First-principles data

Q: What does r2SCAN meta-GGA give for the substitutional Si-F pair (both on Cu sites) in Cu (space group Fm-3m, No. 225) (108-site supercell, 3.97 Å apart, on lattice sites 3.57 Å apart, sharing no host neighbours) (remark: this method missed its lab check on indium's pairs in Cu and Ag)?
A: The binding energy (positive for attraction) is 0.115 eV.

Q: What does r2SCAN meta-GGA give for the Ti-F complex (substitutional Ti and off-center substitutional F on two Al sites) in Al (space group Fm-3m, No. 225) (cell with 108 lattice sites, actual separation 2.12 Å, nominal site separation 2.82 Å, 2 bridging host atoms, F 2-fold coordinated to Al) (remark: this method missed its lab check on indium's pairs in Cu and Ag; may include binding to the vacancy beside F; the interaction reaches far, so further shells and periodic images may matter)?
A: The binding energy (positive for attraction) is -0.132 eV.